First-principles data

2H-tungsten diselenide, defect pair of a chlorine-for-selenium substitution and a chlorine-for-selenium substitution (ClSe–ClSe), 2H polytype, at the measured lattice, charge 0, D3h symmetry by RPBE (remark: the structure may be metastable in r2SCAN) -> average Cl–W distance over 3 neighbors for the second of the defect's two Cl atoms 2.538 angstrom, average distance between one of the two defect Cl atoms and 3 neighboring W atoms 2.537 angstrom